Simulation summary

crystal & space group & case & functional & remark & result \\
\hline
IrGe$_4$(0001) (P3$_1$21)/alumina(01$\bar{1}$2) (R$\bar{3}$c) junction & - & - & r²SCAN+rVV10 & - & interface dipole 0.42 eV \\
Cr$_2$Rh$_3$Pt$_4$ & C2/m & - & DFT (r2SCAN) & - & field gradient Vzz (Cr) -0.16 ×10²¹ V/m²; field gradient's asymmetry (Cr) 0.77; quadrupole coupling size (Cr) 0.575 MHz \\
CuHg$_2$GaSe$_4$ & I$\bar{4}$ & - & GW (G0W0 from HSE06) & - & calculated band gap 0.6 eV \\
TiSnO$_3$ & P2$_1$/m & Cl$_{O}$ center, Wyckoff site 2e at 0.81, 0.25, 0.33, growth conditions giving the lowest defect formation energy & r²SCAN+rVV10 with HSE06 band edges & - & formation energy with Fermi level at valence band top (charge +1) -0.46 eV \\
Rh$_8$Pt$_2$Al & C2/m & - & DFT (r2SCAN) & - & field gradient Vzz (Pt) -1.90 ×10²¹ V/m²; field gradient's asymmetry (Pt) 0.39 \\
V$_3$Fe$_4$Ga & R$\bar{3}$m & - & r²SCAN with spin–orbit coupling & - & magnetic anisotropy constant -0.067 MJ/m³; magnetic anisotropy energy -0.0060 meV per magnetic atom \\
KHg$_2$RhBr$_8$ & P$\bar{1}$ & - & r²SCAN+rVV10 & - & quadrupole coupling size (Hg) 199 MHz; highest NQR line (Hg) 111 MHz \\
C$_{12}$H$_{11}$N$_3$OS & P$\bar{1}$ & - & r²SCAN+rVV10 shifted to the HSE06 gap & - & Abbe number 6.9 \\
AuIrI$_4$ & C2/c & - & r²SCAN+rVV10 & - & field gradient Vzz (Au) -39.4 ×10²¹ V/m²; field gradient's asymmetry (Au) 0.04; quadrupole coupling size (Au) 522 MHz; highest NQR line (Au) 261 MHz; field gradient Vzz (Ir) 3.17 ×10²¹ V/m²; field gradient's asymmetry (Ir) 0.21 \\
Fe$_3$Pt/zinc oxide (0001) interface & - & - & r²SCAN with HSE06 band edges & this method failed its lab check & electron barrier 0.28 eV \\
SnIrSe$_3$ & P2$_1$/m & - & r²SCAN+rVV10 & - & field gradient Vzz (Ir) 8.44 ×10²¹ V/m²; field gradient's asymmetry (Ir) 0.45; quadrupole coupling size (Ir) 166 MHz; highest NQR line (Ir) 86.0 MHz \\
Er$_3$Si$_5$/AlGaN$_2$(000$\bar{1}$) interface & - & - & r²SCAN with HSE06 band edges & this method failed its lab check; 4f levels left out & electron barrier 1.11 eV \\
Rb4Au2AsP & Amm2 & 197Au Mössbauer spectrum & r²SCAN+rVV10 & - & quadrupole splitting (Au) -5.87 mm/s; field gradient Vzz (Au) -55.3 ×10²¹ V/m²; field gradient's asymmetry (Au) 0.04 \\
ditungsten carbide (010) (Pbcn) contact on lanthanum aluminate (0001) (R$\bar{3}$c) & - & - & r²SCAN+rVV10 with HSE06 band edges & this method failed a lab check: a barrier's change between two metals on one substrate & electron barrier 0.47 eV; hole barrier 4.81 eV \\
Mn$_2$ScInO$_6$ & R3 & - & r²SCAN with spin–orbit coupling & - & magnetic anisotropy constant 0.037 MJ/m³; magnetic anisotropy energy 0.013 meV per magnetic atom \\
Pmmn RuB2(001) on Pbca PdSe2(001) & - & - & r²SCAN+rVV10 with HSE06 band edges & this method failed a lab check: a barrier's change between two metals on one substrate & electron barrier 0.17 eV \\
La$_3$AuAl$_3$Sn$_2$ & P$\bar{6}$2m & - & DFT (r2SCAN) & - & field gradient Vzz (Au) -5.60 ×10²¹ V/m²; field gradient's asymmetry (Au) 0.00 \\
ScMgTi & P4/nmm & - & r²SCAN with spin–orbit coupling & - & magnetic anisotropy constant 0.011 MJ/m³; magnetic anisotropy energy 0.0042 meV per magnetic atom \\
InGaN (In content 6.25%)/In$_{0.25}$Al$_{0.5}$Ga$_{0.25}$N heterojunction grown on ZnO(10$\bar{1}$0) & - & - & HSE06 with spin–orbit coupling & this method failed a lab check: barrier for holes & hole barrier from the first layer into the second 0.278 eV \\
Fm-3m Ir2P(110) on Fd-3m Bi2Sn2O7(110) & - & - & r²SCAN+rVV10 with HSE06 band edges & this method failed a lab check: a barrier's change between two metals on one substrate & electron barrier 1.07 eV \\
LiTaO$_3$ & Pnma & V$_{Ta}$ center, under the most favorable growth conditions for the defect & r²SCAN with HSE06 band edges & - & formation energy with Fermi level at valence band top (charge +3) 4.04 eV; formation energy with Fermi level at valence band top (charge +2) 3.77 eV; formation energy with Fermi level at valence band top (charge 0) 6.07 eV; formation energy with Fermi level at valence band top (charge -1) 7.65 eV; formation energy with Fermi level at valence band top (charge -2) 10.08 eV; formation energy with Fermi level at valence band top (charge -3) 11.54 eV \\
Pt$_2$AuGe$_4$ & C2/m & Mössbauer hyperfine parameters of 197Au & DFT (r2SCAN) & - & quadrupole splitting (Au) -2.69 mm/s; field gradient Vzz (Au) -23.0 ×10²¹ V/m²; field gradient's asymmetry (Au) 0.80 \\
CeNa3I6 & C2, monoclinic & - & hybrid DFT (HSE06) & - & sizes of the largest moments within atomic spheres (Ce) 1.01 μB \\
Ca$_2$ThSi$_8$O$_{20}$ & I422 & Nb$_{Th}$ center & r²SCAN with HSE06 band edges & - & unpaired electrons (charge -1) 2 \\